DFT results

* BaZnPb (space group No. 194), (101̄2) surface plane: r²SCAN+rVV10 E_vac − EF 3.42 eV
* Au₆Cd₈Al (space group No. 148), (21̄1̄6) surface plane: r²SCAN E_vac − EF 4.27 eV
* Hf₃InO (space group No. 63), (023) surface plane: r²SCAN E_vac − EF 3.82 eV
* Pr₂Ir₃Al₉ (space group No. 63), (100) surface plane: r²SCAN E_vac − EF 3.84 eV